{"compound": "Mo substituting for Al near the interface of amorphous Al2O3 on single-layer MoS2", "system": "a-Al2O3 side, 5.0 Å from interface 1, site with 4 O nearest neighbors", "method": "HSE06+D3(BJ)", "remark": "one site in one model", "integrated spin density in charge state +3 [μB]": 0.00, "d_min of the Mo atom (bond to O, q = +3) [Å]": 1.718, "Q(Mo) from IAO analysis, charge state +3 [e]": 2.03}
{"compound": "F interstitial at the coincidence-lattice interface between C54 TiSi2(001) and N-terminated TiN(111)", "system": "one solute atom in 1.38 nm², cells matched 7:19 at the surfaces, in-plane twist 4.2°, TiN strains -3.1% and -3.6%, abc setting ordered shortest to longest", "method": "RPBE", "remark": "not checked against measurements; an idealized interface, with no sites tried inside the TiN", "lowest segregation energy relative to an interstitial site in bulk TiSi2 (negative = favored) [eV]": -2.69}
{"compound": "amorphous indium gallium zinc oxide with an atomic ratio of In:Ga:Zn = 4:1:1", "system": "Zn atom (bonded to 4 O; 2.79 Å from the defect) at interstitial H (charge +1; as a hydroxyl; nearest metals In at 2.7 Å, Zn at 2.7 Å, Zn at 2.8 Å, In at 2.8 Å and In at 2.9 Å)", "method": "r2SCAN", "remark": "such values missed their lab check; a learned potential made the glass", "⁶⁷Zn quadrupole coupling constant (C_Q) [MHz]": 19.4, "quadrupole asymmetry parameter η": 0.40}
{"compound": "aluminum-assisted abstraction MoCl4* + Al* → MoCl3* + AlCl* on Mo(110) precovered with 14.3 Al per nm²", "system": "surface cell area 1.12 nm²", "method": "RPBE//rev-vdW-DF2", "remark": "the clean surface's value is doubtful; the barrier may be too low, as DFT didn't follow the whole path", "change in apparent activation energy relative to the clean surface, both measured from the gas phase [eV]": 1.93}